Calculated properties

DFT-HSE06 run on NaLi2Sb (Fm-3m, No. 225) finished: net spin moment = 0.00 μB per atom
r2SCAN+rVV10 run on Rb2AgSbI6 (P-3, No. 147) finished: net spin moment = 0.00 μB per atom
DFT-r2SCAN run on LiTaO3 (lithium tantalate) (Pnma, No. 62) finished: net spin moment = 0.00 μB per atom
DFT-PBE run on BaSrAuAs (F-43m, No. 216) finished: net spin moment = 0.00 μB per atom
DFT-r2SCAN run on Ti2Al3 (P4/m, No. 83) finished: net spin moment = 0.00 μB per atom
r2SCAN+rVV10 run on Sr4OCl6 (P63mc) finished: net spin moment = 0.00 μB per atom
r2SCAN+U run on NaYNiRuO6 (P2_1, No. 4) finished: net spin moment = 0.00 μB per atom
DFT-PBE run on LiTaOsAl (F-43m, No. 216) finished: net spin moment = 0.00 μB per atom